- amorphous SiO<sub>2</sub> with one OH group per six Si atoms (Si<sub>36</sub>O<sub>75</sub>H<sub>6</sub> model), reaction Si-OH + H2 → Si-H + H2O of one molecule with one Si-OH bond, at one 1.62 Å bond picked for a low transition state, with the attacked Si bonded to 4 O, and the leaving O to 1 H and 1 Si at an angle of 114° to the bond, with the molecule beside it, before it reacts: r2SCAN+rVV10 (remark: the glass is a bond-switching model) distance from the attacked Si to the leaving O 1.62 Å, distance from the attacked Si to the molecule's attacking H 3.60 Å, distance from the molecule's attacking H to the transferred H 0.75 Å, distance from the leaving O to the transferred H 3.63 Å
- Si<sub>30</sub>C<sub>10</sub>O<sub>55</sub>H<sub>30</sub> supercell representing OSG (SiCOH) with 1 terminal methyl per 3 Si, reaction Si-O + HF → Si-F + H-O of one molecule with one Si-O bond, at one 1.63 Å bond picked for a low product, with the attacked Si bonded to 3 O and 1 C, and the leaving O to 2 Si at an angle of 151° to the bond, in the product: r2SCAN+rVV10 (remark: the glass is a bond-switching model) distance from the attacked Si to the leaving O 4.14 Å, distance from the attacked Si to the molecule's F 1.61 Å, distance from the molecule's F to the transferred H 1.89 Å, distance from the leaving O to the transferred H 0.97 Å
- a-Si<sub>4</sub>O<sub>5</sub>N<sub>2</sub>, reaction Si-O + NH3 → Si-NH2 + H-O of one molecule with one Si-O bond, one representative Si–O–Si bridge (angle 131°, bond to be broken 1.61 Å), attacked Si linked to 3 O and 1 N, leaving O to 2 Si, molecule alongside but not yet reacted: r2SCAN+rVV10 (remark: a learned potential made the glass) distance from the attacked Si to the leaving O 1.65 Å, distance from the attacked Si to the molecule's N 1.86 Å, distance from the molecule's N to the transferred H 1.02 Å, distance from the leaving O to the transferred H 2.69 Å
- standard-density a-SiO<sub>2</sub> network prepared by the bond-switch technique, reaction Si-O + NH3 → Si-NH2 + H-O of one molecule with one Si-O bond, product state for one 1.63 Å Si–O bond chosen for a low-energy transition state, attacked Si bonded to 4 O, leaving O bonded to 2 Si with a bond angle of 131°: r2SCAN+rVV10 (remark: the glass is a bond-switching model) distance from the attacked Si to the leaving O 2.89 Å, distance from the attacked Si to the molecule's N 1.68 Å, distance from the molecule's N to the transferred H 3.32 Å, distance from the leaving O to the transferred H 0.97 Å